DFT results

Task: estimate the HSE06 result for CsCl-type LaZn.
Answer: mean density of states in a window of roughly ±0.2 eV centred on EF 0.848 states/eV per atom and average vF 4.416 10⁵ m/s

Task: estimate the HSE06 result for CsKCd2Cl4Br2 in I4/mmm.
Answer: incompressibility 31 GPa

Q: What does r2SCAN give for YGaAlAs3 in #20?
A: The calculated E_gap is 1.3 eV.

Task: estimate the PBEsol result for Ti3B2 in P4/mbm (on the lattice of V3B2).
Answer: bulk resistivity at room temperature 30 uOhm cm

Q: What does r2SCAN give for H2AsPZrO6 in #143?
A: The hole effective mass (harmonic mean over directions) is 4.692 m₀.

Task: estimate the EAM (force field) result for TaPt in #129 (under biaxial strain of +3% in the (100) plane).
Answer: energy difference ΔE with respect to the unstrained lattice 9.454 meV/atom and average in-plane stress (tensile positive) 2.930 GPa

Q: What does PBEsol give for Sc2Zn in #63?
A: The lowest zone-center optical phonon frequency (negative if imaginary) is 42.88 1/cm.

Task: estimate the PET-OMAD-S (machine-learned potential) result for GaAlNAs in #31.
Answer: Voigt–Reuss–Hill shear modulus 56.63 GPa, Young's modulus (Voigt–Reuss–Hill average) 144.4 GPa, Poisson's ratio νH in the Hill approximation 0.275, HV (empirical estimate) 8.552 GPa, polycrystalline longitudinal sound velocity 6.055 km/s and speed of sound (shear waves, polycrystal) 3.373 km/s

In experiments on unstrained Sn (body-centred tetragonal, I41/amd), the density is 7.28 g/cm³. In experiments on unstrained Sn (tetragonal, I41/amd), a = 5.832, c = 3.182 Å (powder, 298 K, X-ray diffraction).
Task: estimate the r2SCAN result for beta-Sn in #141 (under biaxial strain of -1.2% in the (100) plane).
Answer: cell parameter along the c axis 3.157 Å, calculated density 7.237 g/cm³, average nearest-neighbor distance 3.043 Å, shortest center-to-vertex distance in the Sn coordination polyhedron 3.043 Å, maximum distance from Sn to its first-shell neighbors 3.157 Å and perpendicular strain ε⊥ along the (100) normal 1.234 %

Q: What does HSE06 give for Mg2ZnN2 in #139 (16 GPa)?
A: The calculated E_gap is 1.0 eV.

Task: estimate the HSE06 result for InCrO2 in #166 (under biaxial strain of +1% in the (11-20) plane).
Answer: volume per atom 13 Å3/atom

Task: estimate the HSE06 result for CdHg2Zn3Se6 in #25.
Answer: calculated E_gap 1.2 eV

Q: What does PBEsol give for CdPb2Se3 in #164?
A: The Debye temperature derived from elastic moduli is 192.2 K.

Q: What does PBEsol+DMFT give for CoPtCu10 in #12 (3 GPa)?
A: The highest long-lived on-site d-electron moment in the paramagnetic (PM) phase is 1.423 Bohr magnetons, the highest instantaneous on-site magnetic moment of the d electrons is 1.740 Bohr magnetons and the mass enhancement factor is 3.627.

Q: What does rigid-ion Morse (force field) give for Mg2ZrO4 in Imma (remark: without LO-TO splitting)?
A: The ω_max(Γ) is 808 1/cm.

Q: What does vdW-DF-cx give for infinite-layer SrCuO2 (+2.25% shear deformation between [110] and [001])?
A: The mean density of states in a window of roughly ±0.2 eV centred on EF is 0.185 states/eV per atom, the average vF is 6.585 10⁵ m/s, the energy difference ΔE with respect to the unstrained lattice is 1.246 meV/atom and the τ is 1.345 GPa.

Task: estimate the PET-OMat-S (machine-learned potential) result for AuNiIn in #216.
Answer: lowest zone-center optical phonon frequency (negative if imaginary) 112.0 1/cm

Task: estimate the PET-MAD-S 1.6+D3(BJ) (machine-learned potential) result for LaH2I in #166 (remark: without LO-TO splitting).
Answer: ω_max(Γ) 1023 1/cm

Q: What does HSE06 give for TiAgSn in #194 (remark: doubtful: it includes the strain energy of another functional's geometry)?
A: The E_form is -0.1 eV atom⁻¹.

Task: estimate the PET-MAD-S 1.6 (machine-learned potential) result for InCdGaF6 in #149.
Answer: E_form -2.5 eV atom⁻¹

Q: What does PBEsol give for Na3Sr3AsSb2 in #189?
A: The hole effective mass (harmonic mean over directions) is 0.215 m₀, the Voigt–Reuss–Hill shear modulus is 24.12 GPa, the Young's modulus (Voigt–Reuss–Hill average) is 58.15 GPa, the elastic stiffness c11 is 59.98 GPa and the elastic stiffness c12 is 16.39 GPa.

Task: estimate the PET-OMat-S (machine-learned potential) result for Ga2BP3 in P3m1.
Answer: lowest zone-center optical phonon frequency (negative if imaginary) 74.12 1/cm, lattice thermal conductivity at 300 K, averaged over x, y and z 24.98 W/(m·K), lattice thermal conductivity perpendicular to the c axis at 300 K 24.41 W/(m·K), c-axis lattice thermal conductivity at 300 K 26.12 W/(m·K) and κl,avg (300 K, no isotope scattering) 26.08 W/(m·K)

Q: What does HSE06 give for KNa2VSe4 in I-42m?
A: The effective mass of electrons is 1.08 m₀.

Q: What does r2SCAN give for Ta2ZrC3 in #71?
A: The calculated density is 11.60 g/cm³, the average nearest-neighbor distance is 2.245 Å, the a-axis length is 3.206 Å, the lattice constant b is 4.535 Å, the cell parameter along the c axis is 9.628 Å and the average distance from the Zr site to its 6 nearest neighbors is 2.296 Å.